Calculated properties

| formula | space group | case | method | remark | result |
|---|---|---|---|---|---|
| rorisite (CaFCl) | P4/nmm, #129 | +2.4% biaxial strain in the (001) plane | PBEsol | - | strain-induced change in total energy 4.603 meV atom⁻¹; mean biaxial stress (tension positive) 1.789 GPa |
| In3Al2As2Sb3 | Cm | -2% biaxial strain in the (001) plane | PET-OMAD-S (machine-learned potential) | - | strain-induced change in total energy 5.824 meV atom⁻¹; mean biaxial stress (tension positive) -1.588 GPa |
| Ge$_{2}$SeTe | Pmn2$_{1}$, #31 | -1.2% biaxial strain in the (010) plane | r²SCAN+rVV10 | - | strain-induced change in total energy 2.231 meV atom⁻¹; mean biaxial stress (tension positive) -1.068 GPa |
| MnCoNi14 | Amm2 | -3.6% uniaxial strain along [010] | PET-OMat-S (machine-learned potential) | - | strain-induced change in total energy 13.06 meV atom⁻¹; uniaxial normal stress (compression negative) -11.27 GPa |
| Cs$_{2}$AuBi | Cmcm, #63 | +1.5% biaxial strain in the (001) plane | r2SCAN | - | strain-induced change in total energy 1.422 meV atom⁻¹; mean biaxial stress (tension positive) 0.358 GPa |
| Y$_{2}$GaAl$_{4}$Si | Amm2, #38 | +1.5% biaxial strain in the (001) plane | HSE06 | doubtful | strain-induced change in total energy 1.661 meV atom⁻¹ |
| TiSi | Cmmm, #65 | +1.5% uniaxial strain along [001], other dimensions held | MACE-MPA-0 (machine-learned potential) | - | strain-induced change in total energy 2.494 meV atom⁻¹; uniaxial normal stress (compression negative) 3.628 GPa |
| BeHg$_{4}$Se$_{5}$ | I$\bar{4}$, #82 | +1.6% biaxial strain in the (100) plane | PET-OMat-S (machine-learned potential) | - | strain-induced change in total energy 2.520 meV atom⁻¹; mean biaxial stress (tension positive) 0.901 GPa |
| Co$_{2}$PtNi | P4/mmm, #123 | -2.4% biaxial strain in the (001) plane | PET-OMat-S (machine-learned potential) | - | strain-induced change in total energy 14.48 meV atom⁻¹; mean biaxial stress (tension positive) -8.502 GPa |
| GaAl$_{4}$N$_{2}$P$_{3}$ | I$\bar{4}$m2, #119 | -0.5% uniaxial strain along [001] | TM | - | strain-induced change in total energy 0.096 meV atom⁻¹; uniaxial normal stress (compression negative) -0.338 GPa |
| Ga$_{2}$TeS | R3m, #160 | -3% uniaxial strain along [1-100], other dimensions held | PBEsol+D3(BJ) | - | strain-induced change in total energy 6.711 meV atom⁻¹; uniaxial normal stress (compression negative) -2.880 GPa |
| C4H10N2O4 | Pccn | -2% biaxial strain in the (010) plane | r²SCAN+D3(BJ) | - | strain-induced change in total energy 0.625 meV atom⁻¹; mean biaxial stress (tension positive) -0.624 GPa |
| anatase (TiO$_{2}$) | - | -3% biaxial strain in the (001) plane, other dimensions held | PBEsol | - | strain-induced change in total energy 36.75 meV atom⁻¹; mean biaxial stress (tension positive) -18.22 GPa |
| MgZn2O3 | I-4m2 | +2% biaxial strain in the (110) plane, other dimensions held | r2SCAN | - | strain-induced change in total energy 8.182 meV atom⁻¹; mean biaxial stress (tension positive) 5.511 GPa |
| TlHBr$_{2}$ | I4/mcm, #140 | +4.5% shear strain between [110] and [001] | PET-OMat-S (machine-learned potential) | - | strain-induced change in total energy 0.878 meV atom⁻¹; shear stress 0.205 GPa |
| ilmenite-type ZnSiO3 | R-3 | +1.2% uniaxial strain along [0001] | rigid-ion Morse (force field) | - | strain-induced change in total energy 1.411 meV atom⁻¹; uniaxial normal stress (compression negative) 4.127 GPa |
| W$_{4}$S$_{3}$Se$_{5}$ | Pm, #6 | +1.6% biaxial strain in the (001) plane | PET-MAD-S 1.6+D3(BJ) (machine-learned potential) | - | strain-induced change in total energy 8.211 meV atom⁻¹; mean biaxial stress (tension positive) 4.091 GPa |
| Bi2Se2Te | R3m | +2% biaxial strain in the (0001) plane | rev-vdW-DF2 | - | strain-induced change in total energy 5.051 meV atom⁻¹; mean biaxial stress (tension positive) 1.372 GPa |
| Hg$_{4}$SSe$_{2}$Te | R3m, #160 | +0.75% biaxial strain in the (10-10) plane | r2SCAN | - | strain-induced change in total energy 0.542 meV atom⁻¹; mean biaxial stress (tension positive) 0.436 GPa |
| L10 CoPt | P4/mmm, #123 | -1.5% biaxial strain in the (001) plane | PET-OMat-S (machine-learned potential) | - | strain-induced change in total energy 5.926 meV atom⁻¹; mean biaxial stress (tension positive) -4.800 GPa |
| Rb$_{2}$Si$_{2}$Se$_{5}$ | C2/c, #15 | -2.4% biaxial strain in the (001) plane | r2SCAN | - | strain-induced change in total energy 2.115 meV atom⁻¹; mean biaxial stress (tension positive) -0.517 GPa |
| TiWCo9Cu | R3m | +0.75% uniaxial strain along [1-100] | EAM (force field) | - | strain-induced change in total energy 0.071 meV atom⁻¹; uniaxial normal stress (compression negative) 0.335 GPa |
| CdCN$_{2}$ | R$\bar{3}$m, #166 | +1.2% shear strain between [11-20] and [0001] | MACE-MPA-0 (machine-learned potential) | - | strain-induced change in total energy 0.106 meV atom⁻¹; shear stress 0.205 GPa |
| Ca$_{2}$NiAu$_{3}$Ga$_{4}$ | P$\bar{4}$m2, #115 | +3.6% biaxial strain in the (100) plane, other dimensions held | PBEsol | doubtful | strain-induced change in total energy 28.55 meV atom⁻¹ |